Simulation summary

Compound & System & Theory & Substitution energy [eV] \\
\hline
NbS2H & P substituting for S in a sheet, 1 in 18 & DFT-PBEsol & 2.5 \\